Calculated properties

atomic H on Si-terminated CoSi₂(111) with 8.1 H per nm² preadsorbed (1.49 nm² cell) was studied in rev-vdW-DF2 (remark: the layer has a lower arrangement that the search missed), where its closest H(ads)–Co(surf) contact equals 1.61 Å and its closest H(ads)–Si(surf) contact equals 1.72 Å.